Calculated properties

[ωB97X-D3(BJ)] gaseous ZnMe2(OMe2)⁺, doublet, cation of: (dimethyl ether)dimethylzinc: zero point energy (ZPE) = 4.126 eV
[r²SCAN+rVV10] Mo adatom on Au(111) (remark: this method missed its lab check on metal adatoms): energy change on adsorbing an isolated atom on the surface (negative if bound) = -2.520 eV
[r²SCAN-D4//ωB97X-D3(BJ)] gas-phase dissociative ionization e⁻ + BMe2(OCH2CF3) → BMe2 + OCH2CF3⁺ (rearranged) + 2 e⁻ (remark: not checked against measurements): thermochemical threshold at 0 K = 13.50 eV
[scalar-relativistic Hartree-Fock] H + C system (two neutral atoms in free space), lowest electronic state obtained, classical binary collision, repulsive part of the potential only, energy in the centre-of-mass frame (remark: not checked against measurements): diffusion cross-section Q⁽¹⁾ at E = 100 eV = 0.377 Å², diffusion cross-section Q⁽¹⁾ at E = 300 eV = 0.129 Å², diffusion cross-section Q⁽¹⁾ at E = 1000 eV = 0.0280 Å²
[HSE06 on r²SCAN+rVV10 geometries] perovskite LaAlO3, (111) film at +2% biaxial strain, space group R-3c (remark: not checked against measurements): calculated band gap = 5.40 eV
[PBEsol] ZrO2 with the monoclinic P21/c structure, Sr acceptors on 3.12% of the cation sublattice, O-site vacancies (1.56%) providing charge compensation, lattice-matched to the polar phase's (001) plane under -1% biaxial strain, own minimum-energy orientation, cation disorder from a single Zr31SrO63 SQS (remark: not checked against measurements): mean strain-clamped static permittivity, electronic plus ionic = 20.1, out-of-plane static dielectric constant (constant strain, long axis parallel to the film normal, twofold axis perpendicular to it) = 17.0, mean optical dielectric constant = 5.27, minimum principal static dielectric constant (clamped, constant strain) = 16.7, intermediate principal static dielectric constant (strain-clamped) = 21.5, highest principal component of the static clamped-strain permittivity = 22.2
[HISS + transition-state theory with a kT/h prefactor] an O vacancy near the interface of amorphous HfO2 on amorphous Al2O3, 5.0 Å into the amorphous Al2O3 from interface 1, total charge +2, reaction: H in the O vacancy + H on a nearby anion → the vacancy + H2 (remark: one path at one site in one model; not checked against measurements): lg(k_f/s⁻¹), ZPE-corrected, at 125 °C = -2.2, lg(k_f/s⁻¹), ZPE-corrected, at 400 °C = 4.2, log10 k_r (s⁻¹, ZPE-corrected, T = 125 °C) = 9.4, log10 k_r (s⁻¹, ZPE-corrected, T = 400 °C) = 11.1
[optB88-vdW//rev-vdW-DF2] the reaction CH2OH* → CH2* + OH* on W(110) (remark: the same calculation in rev-vdW-DF2 missed its lab check): activation barrier relative to the adsorbed reactant = 0.20 eV
[ωB97M-V//ωB97X-D3(BJ)] Au–H bond cleavage on electron attachment to gas-phase AuH giving H⁻ and neutral Au (remark: not checked against measurements): thermochemical threshold at 0 K = 2.19 eV
[ωB97M-V/SMD//B3LYP-D4 with no outer waters] NO3⁻ anion in water, singlet; ligand, in any protonation state: nitrate: energy of the highest occupied molecular orbital = -9.760 eV, LUMO energy level (E_LUMO, potentially a diffuse state) = 1.329 eV, solvation energy from a continuum solvent model = -255.6 kJ mol⁻¹, molecular dipole moment referenced to the center of mass = 0.00 D
[HSE06] P on In's site near the interface of Al2O3 on In-terminated InP(001), 0.9 Å into the InP from interface 1, the upper cation-terminated (001) face of InP against Al2O3, at a site bonded to 3 O + 2 P (remark: one site in one model; this method missed its lab check; includes rebonding): position of the vertical -1 → 0 level above the top of the valence band of InP = 0.30 eV, E_relax after vertical transition (-1 → 0) = 0.80 eV, ΔQ between the relaxed geometries of charge states 0 and -1 = 7.3 amu^½ Å
[CCSD(T)//ωB97X-D3(BJ)] gas-phase dissociative electron attachment e⁻ + InMe2(NMe2) → InMe2⁻ + NMe2 (remark: not checked against measurements): thermochemical threshold at 0 K = 1.48 eV
[ωB97M-V//ωB97X-D3(BJ)] gas-phase dissociation GaHMe⁻ → GaH⁻ + CH3 (remark: not checked against measurements): energy change on dissociation at 0 K = 2.41 eV
[r²SCAN+rVV10] bare Cu(111) surface, reaction [C4H9S]* + Hf(OiPr)4 → OiPr* + [C4H9S]Hf(OiPr)3* (Hf(OiPr)4 = tetraisopropoxohafnium) at a full inhibitor layer of butanethiol (bound by BuSH → C4H9S* + ½ H2; 6.1 per nm²), in-plane cell area 1.48 nm² (remark: not checked against measurements; a product has no bond to the surface, and might desorb; a surface atom is drawn up, over an unknown barrier): adsorbed-product state energy with respect to the isolated reactants = 2.51 eV
[HSE06 on r²SCAN geometries] non-crystalline In–Ga–Zn oxide with [In]:[Ga]:[Zn] = 1:3:6, Zn atom (bonded to 3 O; to 4 O without the defect; 2.61 Å from the defect) at an O vacancy holding one H (charge -1; as H on metal; the missing O was bonded to 1 Ga and 3 Zn; nearest metals Ga at 1.8 Å, Zn at 1.9 Å, Zn at 2.2 Å, Zn at 2.6 Å and Zn at 3.3 Å) (remark: such values missed their lab check; a learned potential made the glass; metals trap two of the electrons, and in HSE06 such forms are almost never as stable as charge +1): ⁶⁷Zn NMR quadrupolar coupling parameter C_Q = 52.7 MHz
[r2SCAN] am-InGaZnO4, Zn atom (bonded to 4 O; 2.53 Å from the defect) at interstitial H (charge +1; as a hydroxyl; nearest metals Zn at 2.5 Å, Zn at 2.5 Å, In at 2.6 Å, Zn at 2.7 Å and Ga at 3.1 Å) (remark: not checked against measurements; a learned potential made the glass; includes a lasting rearrangement of the glass; without the cell's charged background, about 0.2 eV higher per unit of positive charge; with the core hole its sign may differ): ΔE_B(Zn 1s, initial state) with respect to the pristine-film Zn average = 0.25 eV, change in the atom's initial-state Zn 1s binding energy on introducing the defect = -0.12 eV
[rev-vdW-DF2] skutterudite rhodium triphosphide (remark: not checked against measurements): formation free energy at 200 °C with harmonic phonons, referenced to solid Rh and black phosphorus = -0.569 eV atom⁻¹, formation free energy at 300 °C with harmonic phonons, referenced to solid Rh and black phosphorus = -0.562 eV atom⁻¹, formation free energy at 400 °C with harmonic phonons, referenced to solid Rh and black phosphorus = -0.556 eV atom⁻¹
[ωB97X-V] product complex of the gas-phase ligand exchange MoF6 + Al(N(CH3)2)3 → Mo(N(CH3)2)F5 + Al(N(CH3)2)2F, 2S+1 = 1: r_F–Al (extra reactant–reactant bond) = 1.90 Å, Mayer bond index of the additional F–Al bond joining the two reactants = 0.42, net charge of the first reactant fragment from Hirshfeld population analysis = -0.25 e
[r²SCAN + spin-orbit coupling + Boltzmann transport with a constant mean free path] β-LiSn, r²SCAN geometry (remark: the same calculation in r2SCAN missed its lab check): ordinary Hall coefficient R_0 at 295 K in a weak field parallel to a (negative for electron-like carriers) = 5.91 ×10⁻¹⁰ m³/C, normal Hall coefficient at 295 K in a weak magnetic field parallel to c (negative for n-type conduction) = 1.05 ×10⁻¹⁰ m³/C, orientationally averaged weak-field ordinary Hall coefficient at 295 K = 4.29 ×10⁻¹⁰ m³/C
[r2SCAN] F-decorated O vacancy near the interface of amorphous HfO2 on amorphous InGa3Zn2O8, 2.5 Å from interface 1 on the amorphous InGa3Zn2O8 side (remark: one site in one model; not checked against measurements): energy released on binding a free F atom, with the defect in charge state +1 both before and after = 5.61 eV
[r²SCAN on HSE06 geometries] α-Al2O3 (R-3c), Ge on Al's site, charge 0, spin 1/2, about C3 symmetry (remark: this charge is never the stable one): total spin population on the Al atoms = 0.01 electrons, total spin population on the Ge atoms = 0.39 electrons, total spin population on the O atoms = 0.59 electrons
[PBEsol on r²SCAN+rVV10 geometries] unsupported 6-cation-layer HfO2 (001) slab cleaved from the monoclinic P21/c phase, 2×1 cell, bare, doped with 2 La for Hf and 1 O vacancy per 53 Å² cell, dopants in the outermost cation layer (remark: the same calculation in r2SCAN+rVV10 missed its lab check; includes a lasting rearrangement of the host; the doped film is only metastable with the dopants in the middle): ΔE_seg referenced to the film's central layers (negative if exothermic) = -1.847 eV per La
[r²SCAN+rVV10] a free-standing (001) film of 4 cation layers cut from tetragonal (P42/nmc) Hf0.5Zr0.5O2, indexed on a 3.6 × 3.6 × 5.2 Å cell, Hf and Zr in alternate planes, with 2 H2O taken up on each face per 26 Å² cell (remark: not checked against measurements; it may have no barrier to the lower form; sensitive to the arrangement of H; only metastable): average Bader charge per cation in cation layer 1 from the higher-E_vac surface = 2.71 e, average Bader charge per cation in cation layer 2 from the higher-E_vac surface = 2.67 e, average Bader charge per cation in cation layer 3 from the higher-E_vac surface = 2.68 e, average Bader charge per cation in cation layer 4 from the higher-E_vac surface = 2.68 e
[r²SCAN+rVV10] AlMe3 adsorbed on bare tetragonal W2N(001), of the β-Mo2N type, not dissociated, surface concentration 0.68E14 cm-2 (remark: the surface is metastable, as it has a lower form): shortest bond from adsorbate Al to surface W = 2.56 Å, shortest bond from adsorbate C to surface W = 2.31 Å, largest change in Al-C bond length on adsorption = 0.294 Å, largest change in C-H bond length on adsorption = 0.026 Å